| Formula | Space group | Case | Theory | Remark | Result |
|---|---|---|---|---|---|
| monoclinic HfO2 | - | gold-on-hafnium substitution, charge -2, spin 1/2, about C1 symmetry, nucleus: Hf with 7 O at 2.05 to 2.29 Å, 3.04 Å from the atom with the most spin | r²SCAN on HSE06 geometries | - | net spin on the atom (in its Voronoi cell) 0.000 electrons |
| layered hexagonal (held flat) ZnO with uncompensated vacancies on 6.25% of the O sites | - | Zn48O45 cell at its equilibrium lattice parameters | r²SCAN+rVV10 | - | volume per cation site 22.01 Å³; c/a ratio 1.330 |
| HCOO adsorbed on Mo(110) precovered with 10.7 F per nm² | - | 1.12 nm² cell | r²SCAN+rVV10//rev-vdW-DF2 | the same calculation in rev-vdW-DF2 missed its lab check on clean surfaces; the layer rearranges into a higher form than its reference, and a lower one may exist; the layer has a lower arrangement that the search missed | formation energy (against H2O(g), CH4(g) and H2(g)) 0.06 eV; change in adsorption energy from the clean surface (positive if weaker) 0.17 eV |
| amorphous Si3N4 with 4.3 NH2 and 4.3 NH per nm² | - | reaction [C5HF6O2]* + Hf(NMe2)4 → NMe2* + [C5HF6O2]Hf(NMe2)3 (Hf(NMe2)4 = tetrakis(dimethylamido)hafnium) at a full inhibitor layer of hexafluoroacetylacetone (enol) (bound by Hhfac + NH2* → C5HO2F6* + NH3; 1.7 per nm²), less one molecule per cell,, 1.16 nm² cell | HSE06-D3(BJ)//r²SCAN+rVV10 | not checked against measurements; from a constrained structure, not a true saddle; its edge-sharing tetrahedra may be unusually reactive; one patch of a glass that a learned potential made; the slab has a lower form | transition-state energy (relative to the separated reactants) 1.84 eV; activation barrier (from the adsorbed state) 2.90 eV |
| cubic IrAl | Pm-3m | randomly located iridium vacancy defects (V_Ir), 12% of Ir sites, equivalent to 6.1 per 100 total lattice sites | DFT (PBEsol) | - | density 12.4 g/cm³; volume change from the perfect crystal with as many sites (uncertain by 0.5 points or more) -1.8 % |
| gas-phase reaction Hf(tBu)(OMe)3 → Hf(OMe)3 + tBu | - | - | PBE0-D3(BJ) | not checked against measurements | bond dissociation enthalpy at 298 K 254.4 kJ/mol; reaction entropy at 298 K and 1 bar 224 J/(mol K) |
| InGaZnO4 in a low-density amorphous state at 5.53 g/cm³ | - | In atom (bonded to 5 O at 2.06 to 2.25 Å), defect-free quenched configuration #1 | HSE06 on r²SCAN geometries | such values missed their lab check, which had only other elements; a learned potential made the glass | quadrupole coupling C_Q of ¹¹⁵In 289 MHz |
| monoclinic Al8Mo3 | C2/m | stoichiometric, monoclinic cell with β = 101° | r²SCAN + transition-state theory with r²SCAN vibrations | this method missed its lab check on diffusion in compounds; a lower path may exist | Arrhenius activation energy at 300 °C of the net-transport (not tracer) diffusivity of Al (along b) 2.91 eV; log10 of the net-transport (not tracer) diffusivity of Al in cm²/s at 100 °C (along b) -40.6; log10 of the net-transport (not tracer) diffusivity of Al in cm²/s at 300 °C (along b) -26.9; log10 of the net-transport (not tracer) diffusivity of Al in cm²/s at 400 °C (along b) -23.1; prefactor of the net-transport (not tracer) diffusivity of Al (along b) 0.04 cm²/s; activation volume of the net-transport (not tracer) diffusivity of Al (along b) 0.77 atomic volumes |
| tetragonal Ti2N | P4_2/mnm | migration of the oxygen interstitial, fastest direction: [001] | PBEsol + harmonic transition-state theory on rescaled r²SCAN geometries and vibrations | not checked against measurements; one saddle of the network is mostly a move of host atoms, with an assumed prefactor | log10 of the diffusivity in m²/s (100 °C) -14.4; log10 of the diffusivity in m²/s (400 °C) -11.0; log10 of the diffusivity in m²/s (800 °C) -9.4; activation energy of diffusion (Arrhenius slope at 400 °C) 0.56 eV; log10 of the diffusion prefactor D0 in m²/s (400 °C) -6.8 |
| substitutional fluorine impurity (F_O) in amorphous In-Ga-Zn-O of composition In:Ga:Zn = 2:1:2 | - | mean over sites, EF = E_CBM, vs. ½F2 and ½O2 | DD-PBE0 | a learned potential made the glass; not checked against measurements; some sites trap no further electrons | formation energy (charge +1) -0.62 eV |
| ZnO | - | nitrogen at an interstitial site, charge +2, spin 1/2, about Cs symmetry, nucleus: O with 4 Zn at 1.93 to 1.98 Å, 4.17 Å from the atom with the most spin, mean of 2 alike | HSE06 hybrid DFT | this charge is never the stable one | isotropic ¹⁷O hyperfine coupling a -2.43 MHz; axial ¹⁷O hyperfine coupling b (A∥ = a + 2b) -0.74 MHz; net spin on the atom (in its Voronoi cell) 0.004 electrons; net p spin on the atom (in its PAW sphere) 0.003 electrons |
| TiN(111) ending in a complete oxygen layer at the would-be nitrogen sites, with every third O atom bonded to H | - | reaction O-H* + Mo(MeCp)(CO)2(NO) → O-Mo(CO)2(NO)* + MeCpH (Mo(MeCp)(CO)2(NO) = dicarbonyl(methylcyclopentadienyl)(nitrosyl)molybdenum), supercell area of 0.93 nm² | rev-vdW-DF2//r²SCAN+rVV10 | r2SCAN+rVV10 missed its lab check on barriers; the path was followed in a higher electronic state | activation barrier (from the adsorbed state) 1.50 eV; transition-state energy (relative to the separated reactants) 0.69 eV |
| aqueous cleavage of the Si-Cl bond of Si(OSiH3)2(OH)-Cl (a cluster model of SiO2 with leftover Cl) by HF | - | microsolvated by 3 extra waters, 1 mol/L etchant, associative route | PBE0-D3(BJ)/SMD//B3LYP-D4 | this method missed its lab check; in ωB97M-V/SMD it lies below a neighboring minimum, so is no barrier from that side | Gibbs energy of the second transition state relative to the separated reactants (Si-Cl breaks, 25 °C) 26.5 kJ/mol |
| cleavage of the Ge–Ge bond in GeHF2-GeH3 (Ge cluster model) by F⁻ in aqueous solution | - | microsolvated by 3 extra waters, 1 mol/L etchant, associative route | B3LYP-D4/C-PCM | this method missed its lab check; B3LYP-D4 and ωB97M-V disagree, so the saddle may be misplaced; ωB97M-V's barriers for Ge and SiGe are far above those from measured etch rates | Gibbs energy rise at 25 °C (between the two points that set ωB97M-V's barrier) 158.0 kJ/mol |
| Mo on Te's site beside a vacancy of Te in the same plane in free-standing monolayer 2H-MoTe2 | - | - | r²SCAN+rVV10 | such values missed their lab check | transition level above valence band (+2/+1) -0.50 eV; transition level below conduction band (+2/+1) 1.67 eV; transition level relative to the vacuum level (+2/+1) -5.58 eV; transition level above valence band (-1/-2) 1.52 eV; transition level below conduction band (-1/-2) -0.35 eV; transition level relative to the vacuum level (-1/-2) -3.55 eV |
| Co(0001) with adsorbed CH3CH(C)OH | - | - | optB88-vdW//rev-vdW-DF2 | the same calculation in rev-vdW-DF2 missed its lab check | formation energy (against CH4(g), H2O(g) and H2(g)) 2.60 eV |